crystal & space group & case & theory & remark & average DOS within approximately ±0.4 eV of the Fermi level [states/eV per atom] \\
\hline
trigonal Zr$_{2}$TiMo$_{3}$N$_{6}$ & #149 & neutral Zr on the Mo site (site 3 of 3), 36-site supercell & OFR2 & - & 0.374 \\
rhombohedral PtCu$_{6}$ & #166 & neutral Cu-site vacancy (site 1 of 3), 28-site supercell & r2SCAN+SOC & - & 0.316 \\
monoclinic Hf$_{3}$CoSi$_{3}$ & #12 & Sb replacing Si (next to 3 Co, 5 Hf and 1 Si), 16.7% Sb substitution & hybrid DFT (HSE06) & doubtful: the average over energy may be far from the value at the Fermi level itself, and can even change the other way & 0.325 \\
triclinic Ca$_{3}$Pt$_{4}$Zn$_{7}$ & #2 & - & DFT (r2SCAN) & - & 0.363 \\